Computed values

When Zn4TeSeS2 in P-4m2 (2 + 2 superlattice) is calculated with PET-OMAD-S+D3(BJ) (machine-learned potential), the formation enthalpy is -0.6 eV per atom.
When Li6O2BrCl in P4/mmm (2 + 2 superlattice) is calculated with DFT (PBEsol), the formation enthalpy is -1.8 eV per atom.